First-principles data

NiSi (nickel monosilicide) (Pnma), interstitial oxygen by r2SCAN + defect scattering theory (remark: not checked against measurements) => Tr(Δρ_0)/(3c) (c → 0) 19.1 μΩ cm per at.%, dρ_0,a/dc (c → 0) 19.1 μΩ cm per at.%, dilute-limit defect resistivity per at.% for current along b 19.9 μΩ cm per at.%, out-of-plane (c-axis) residual resistivity per at.%, dilute limit 18.1 μΩ cm per at.%
Pd2Al3 (P-3m1), Al vacancy, the 2d Al site by RPBE + defect scattering theory (remark: not checked against measurements) => Tr(Δρ_0)/(3c) (c → 0) 14.3 μΩ cm per at.%
Cu (Fm-3m), La on Cu's site by LAK + defect scattering theory => dilute-limit defect resistivity per at.% 12.4 μΩ cm per at.%
RhAl (rhodium aluminide) (Pm-3m), interstitial fluorine by r2SCAN + defect scattering theory (remark: not checked against measurements) => dilute-limit defect resistivity per at.% 8.25 μΩ cm per at.%
Ni5Al3 (Cmmm), off-center substitutional O at the Ni site, 4e Wyckoff site of Ni, a shorter than b by RPBE + defect scattering theory (remark: not checked against measurements) => Tr(Δρ_0)/(3c) (c → 0) 29.9 μΩ cm per at.%
CoSi (cobalt monosilicide) (P213), substitutional silver on the cobalt site by RPBE + defect scattering theory (remark: not checked against measurements; only the initial slope, as a whole at.% may add far less; may not be converged with the cell's size) => dilute-limit defect resistivity per at.% 229 μΩ cm per at.%
CuAl2 (I4/mcm), Ga on Al's site by r2SCAN + defect scattering theory (remark: not checked against measurements) => Tr(Δρ_0)/(3c) (c → 0) 0.412 μΩ cm per at.%, dρ_0,a/dc (c → 0) 0.428 μΩ cm per at.%, out-of-plane (c-axis) residual resistivity per at.%, dilute limit 0.380 μΩ cm per at.%
NiAl (nickel monoaluminide) (Pm-3m), substitutional vanadium on the nickel site by r2SCAN + defect scattering theory (remark: not checked against measurements; the functionals differ widely) => dilute-limit defect resistivity per at.% 9.42 μΩ cm per at.%